Simulation summary

| compound | symmetry | case | functional | result |
|---|---|---|---|---|
| MnMoTeO6 | P21212 | (001) surface, ending in 2 O over Mo | r2SCAN+U+rVV10 | outward relaxation of surface O atoms relative to the slab center -0.01 angstrom |
| tetragonal GaSr2BaO4F(112) surface | I4/mcm | outermost layer half a layer of Ga2F2, subsurface O | r²SCAN | outward relaxation of surface F atoms relative to the slab center -0.16 angstrom; outward relaxation of surface Ga atoms relative to the slab center -0.40 angstrom |
| anti-NiAs-type rhodium monoboride(0001) surface | - | outermost layer half a layer of Rh, subsurface B | r²SCAN | outward relaxation of surface Rh atoms relative to the slab center -0.20 angstrom |
| tetragonal CoCaN(101) surface | P42/mmc | outermost layer half a layer of Co, subsurface Ca | r²SCAN | outward relaxation of surface Co atoms relative to the slab center -0.41 angstrom |
| hexagonal GaPtMn(10-10) surface | P63/mmc | outermost layer half a layer of Mn, subsurface PtGa | r²SCAN | outward relaxation of surface Mn atoms relative to the slab center -0.32 angstrom |
| monoclinic SnS2O6F2(001) surface | P21/c | outermost layer O, subsurface F | r2SCAN+rVV10 | outward relaxation of surface O atoms relative to the slab center -0.10 angstrom |
| Y2Co(SO4)2(TeO3)2 | P-1 | (001) surface, ending in half a plane of Co over O | r2SCAN+U | outward relaxation of surface Co atoms relative to the slab center -0.60 angstrom |
| monoclinic LaGeS3(010) surface | P21/c | outermost layer half a layer of S, subsurface half a layer of S, La, Ge, S, S, Ge, La and 2 S | r²SCAN | outward relaxation of surface S atoms relative to the slab center 0.05 angstrom |
| hexagonal Cs3B6H12Se4Br(10-10) surface | P63mc | outermost layer 2 H, subsurface Se, B, half a layer of H, B2H2 and Se | r²SCAN | outward relaxation of surface H atoms relative to the slab center -0.03 angstrom |
| hexagonal Ga5AuSc3(10-10) surface | P-62m | outermost layer Sc, subsurface Ga | r²SCAN | outward relaxation of surface Sc atoms relative to the slab center -0.15 angstrom |
| Sr2CoZnN | P4/mmm | (110) surface, ending in half a plane of Sr over CoZnN | r²SCAN | outward relaxation of surface Sr atoms relative to the slab center -0.11 angstrom |
| V6ZnAl5 | Immm | (001) surface, ending in V2Al over Al | r²SCAN | outward relaxation of surface V atoms relative to the slab center -0.08 angstrom; outward relaxation of surface Al atoms relative to the slab center 0.08 angstrom |